{"compound": "HfN4Ti2", "space_group": "Cmcm, orthorhombic", "system": "dilute La impurity", "method": "r²SCAN", "ΔH_sol(La on Hf site) [eV]": -1.04, "ΔH_sol(La on Hf site) at saturation [eV]": 2.88, "volume change per La atom substituting for Hf [Å3]": 11.1}
{"compound": "C3HfTi2", "space_group": "Immm, orthorhombic", "system": "dilute La impurity", "method": "GGA-PBEsol", "ΔH_sol(La on Hf site) [eV]": 4.07, "ΔH_sol(La on Hf site) at saturation [eV]": 4.38, "volume change per La atom substituting for Hf [Å3]": 11.9}